DFT results

r2SCAN+SOC gives Zr<sub>Ca</sub> in CaMgY<sub>2</sub> (#99) (substituted fraction x = 1/8) a DOS within ~0.4 eV of E<sub>F</sub> of 1.259 states/eV per atom.

r2SCAN gives a neutral Co vacancy (site 1 of 4) in TiTa2NbCo8 (Pmm2) (24-atom cell) (remark: doubtful) a mean outward displacement of first-shell atoms from the defect site of -0.095 Å and a largest host-atom relaxation distance of 0.137 Å.

HSE06 predicts that Al<sub>Zn</sub> (6-fold site) in SrZn<sub>5</sub> (#191) (substituted fraction x = 1/30) has a substitutional energy of 0.05 eV.

r2SCAN gives Na<sub>2</sub>TlPO<sub>4</sub> (100) (#121) (5.6 Å thin film) a surface energy per unit area of 0.42 J m-2.

AM05 predicts that β-bismuth trifluoride (100) (13.0 Å thin film) has a VBM depth below vacuum of 7.22 eV.

HSE12s gives Al<sub>2</sub>BP<sub>3</sub> (100) (#44) (5.4 Å thin film) (remark: doubtful: it includes the strain energy of another functional's geometry) a surface energy per unit area of 1.08 J m-2.

PBEsol gives Ba<sub>4</sub>GeBr<sub>4</sub> (001) (#12) (10.0 Å thin film) a VBM depth below vacuum of 3.05 eV.

r2SCAN gives Ti<sub>2</sub>Co<sub>3</sub>Al<sub>2</sub> (#160) a calculated E<sub>gap</sub> of 0.00 eV.

LDA gives AlB2-type magnesium diboride (10-11) (6.3 Å thin film) a DOS within ~0.2 eV of E<sub>F</sub> of 0.380 states/eV per atom.

rev-vdW-DF2 predicts that Ti<sub>2</sub>ZnN MAX phase has a DOS within ~0.4 eV of E<sub>F</sub> of 0.567 states/eV per atom.

r2SCAN predicts that Ge<sub>Al</sub> in CuGa<sub>4</sub>Al (#140) (substituted fraction x = 1/4) has a lattice parameter a of 6.287 Å, a c lattice constant of 10.05 Å, an average bond length at the dopant site (10 nearest neighbors) of 2.745 Å and a ΔV<sub>atom</sub>/V<sub>atom</sub> of 0.894 %.

vdW-DF predicts that Lu<sub>V</sub> in vanadium dioxide(R) (substituted fraction x = 1/8) has a DOS within ~0.4 eV of E<sub>F</sub> of 0.434 states/eV per atom, a near-E<sub>F</sub> spin polarization of 86.82 %, a net spin magnetic moment per cell of 6 μB and a max. atomic spin moment m<sub>s</sub> of 1.020 μB.